According to DFT (r2SCAN), Sr₂MnGaS₅ (P1, triclinic) has an electron mass (at 5° from b) of 0.97 m_e and an electron mass (at 9° from c) of 6.3 m_e. According to r²SCAN+rVV10, C₁₁H₁₂BrClN₂O₂ (P-1, triclinic) has an electron mass (at 17° from b) of 2.3 m_e and an electron mass (at 20° from the normal to the bc plane) of 7.2 m_e. According to DFT (r2SCAN), KCuMnS₂ (Cmme, orthorhombic) has an electron mass (along a) of 1.1 m_e, an electron mass (along b) of 1.1 m_e and an electron mass (along c) of 2.6 m_e. At the r²SCAN+rVV10 level, Sr₅CaS₆ (C2/m, monoclinic) shows an electron mass (at 2° from [10−1]) of 0.43 m_e and an electron mass (across that direction) of 0.42 m_e. At the r²SCAN+U level, tavorite-type lithium nickel fluorosulfate shows an electron mass (at 35° from the normal to the bc plane) of 14 m_e and an electron mass (at 40° from a) of 46 m_e. At the r²SCAN+rVV10 level, SrTe₂ (I4/mcm, tetragonal) shows an electron mass (in the ab plane) of 0.31 m_e and an electron mass (along c) of 2.4 m_e. According to r²SCAN+rVV10, Tl₂CdGeTe₄ (I-42m, tetragonal) has an electron mass (in the ab plane) of 0.24 m_e and an electron mass (along c) of 0.23 m_e. According to r²SCAN+rVV10, Ba₂CdUS₅ (Cmc2₁, orthorhombic) has an electron mass (along a) of 3.6 m_e, an electron mass (along b) of 27 m_e and an electron mass (along c) of 29 m_e. According to DFT (r2SCAN), 2H-YCuO₂ has an electron mass (in the ab plane) of 0.78 m_e and an electron mass (along c) of 0.94 m_e. At the DFT (r2SCAN) level, Rb₂KAsO₄ (I-42m, tetragonal) shows an electron mass (in the ab plane) of 0.47 m_e and an electron mass (along c) of 0.44 m_e. At the r²SCAN+rVV10 level, Hg₂Br₃F (C2/m, monoclinic) shows an electron mass (at 7° from a) of 0.30 m_e and an electron mass (across that direction) of 0.52 m_e. According to r²SCAN+U, Co₃B₇O₁₃I (R3c, rhombohedral) has an electron mass (in the ab plane) of 50 m_e and an electron mass (along c) of 16 m_e. At the r²SCAN+U+rVV10 level, NH₄MnBr₃ (P6₃, hexagonal) shows an electron mass (in the ab plane) of 0.78 m_e and an electron mass (along c) of 1.5 m_e. At the DFT (r2SCAN) level, BaGeO₃ (barium germanate) (P-62m, hexagonal) shows an electron mass (in the ab plane) of 0.43 m_e and an electron mass (along c) of 0.44 m_e. According to r²SCAN+U+rVV10, KYCrCl₆ (C2/c, monoclinic) has an electron mass (along b) of 23 m_e and an electron mass (at 27° from [101]) of 32 m_e. At the r²SCAN+rVV10 level, Zn₂SnSe₄ (I-4, tetragonal) shows an electron mass (in the ab plane) of 0.15 m_e and an electron mass (along c) of 0.21 m_e. At the r²SCAN+rVV10 level, Rb₃TaTeSe₃ (R3m, rhombohedral) shows an electron mass (in the ab plane) of 1.6 m_e and an electron mass (along c) of 0.90 m_e. According to r²SCAN+rVV10, alpha-Tl₂Te₂O₅ has an electron mass (along b) of 0.45 m_e, an electron mass (at 17° from c) of 0.68 m_e and an electron mass (at 17° from the normal to the bc plane) of 1.1 m_e. At the r²SCAN+rVV10 level, Rb₃GeSe₃ (C2/m, monoclinic) shows an electron mass (at 8° from c) of 0.51 m_e, an electron mass (along b) of 0.68 m_e and an electron mass (at 8° from the normal to the bc plane) of 0.96 m_e. According to r²SCAN+rVV10, Rb₃Tl₂Cl₃F₂ (I4/mmm, tetragonal) has an electron mass (in the ab plane) of 0.85 m_e. At the r²SCAN+rVV10 level, PtSeS (R-3m, rhombohedral) shows an electron mass (in the ab plane) of 0.46 m_e and an electron mass (along c) of 0.51 m_e. According to DFT (r2SCAN), Ga7S10 (R32) has an electron mass (in the ab plane) of 2.3 m_e and an electron mass (along c) of 0.56 m_e. At the r²SCAN+rVV10 level, PdGa₂I₈ (C2/m, monoclinic) shows an electron mass (along b) of 2.5 m_e, an electron mass (at 9° from [101]) of 4.6 m_e and an electron mass (at 24° from [10−1]) of 27 m_e. According to DFT (r2SCAN), Cd2PtO4 (Pbam) has an electron mass (along b) of 0.28 m_e, an electron mass (along c) of 0.28 m_e and an electron mass (along a) of 0.31 m_e.